First-principles data

Q: What does HSE06 give for SiSeH₂ in #8 (at the lattice parameters of SiSH₂)?
A: The theoretical smallest valence-to-conduction band gap at the same k-point is 3.145 eV.